- In₃Al₃N₃P₂As (P1): r²SCAN (remark: doubtful: the result may have an error that comes from the set-up or the analysis) mean distance from the In site to its first shell of neighbours 2.301 Å
- In₄Pd₂CaSrSi₂ (C2): r²SCAN mean distance from the In site to its first shell of neighbours 2.762 Å
- Bi₂CaIn₄ (C2/m): GGA-PBEsol mean distance from the In site to its first shell of neighbours 3.348 Å
- In₂Sr₂O₂S₃ (C2/m): r²SCAN mean distance from the In site to its first shell of neighbours 2.064 Å
- Ba2InSnP (P21/m): r²SCAN mean distance from the In site to its first shell of neighbours 2.619 Å
- In₄Al₂N₃As₃ (Amm2): r²SCAN+D3(BJ) (remark: doubtful: a label or description may not fit the structure that was computed) mean distance from the In site to its first shell of neighbours 2.287 Å
- In₂O₃ (C2/m): GGA-PBEsol mean distance from the In site to its first shell of neighbours 2.257 Å
- In₉Mn₃Y (C2/m): GGA-PBEsol mean distance from the In site to its first shell of neighbours 3.141 Å
- In3BN4 (Imm2): HSE (remark: doubtful: the result may have an error that comes from the set-up or the analysis) mean distance from the In site to its first shell of neighbours 2.189 Å
- In4SiO8 (C2/m): r²SCAN mean distance from the In site to its first shell of neighbours 2.122 Å
- In₂Te₂ClBr (Cm): HSE06+D3 mean distance from the In site to its first shell of neighbours 2.425 Å
- In₈N₂AsP₃Sb₂ (C2): r²SCAN mean distance from the In site to its first shell of neighbours 2.206 Å
- In₈N₃As₄Sb (P3m1): r²SCAN (remark: doubtful: the result may have an error that comes from the set-up or the analysis) mean distance from the In site to its first shell of neighbours 2.467 Å
- In₄N₂PSb (Cm): r²SCAN+rVV10 mean distance from the In site to its first shell of neighbours 2.282 Å
- InAu (P2₁/m): r²SCAN mean distance from the In site to its first shell of neighbours 2.938 Å
- In₅BiS₂Te₇ (Cm): rVV10 mean distance from the In site to its first shell of neighbours 3.048 Å